Simulation summary

According to PET-OMat-S (machine-learned potential), CrAgK3SeO8 [P3m1] (remark: doubtful: the cell and its end members may not have kept one structure) has an alloy formation enthalpy from the P-3m1 parent compounds K3AgCr2O8 and K3AgSe2O8 of -0.748 meV per atom.